Simulation summary

Within LDA, Na4PNF2 (P3m1) (at 3 GPa) is found to have a calculated band gap E_g of 0.00 eV.

Al₄PAs₂Sb (Pmm2, No. 25) was studied in r2SCAN, where its calculated band gap E_g equals 1.06 eV.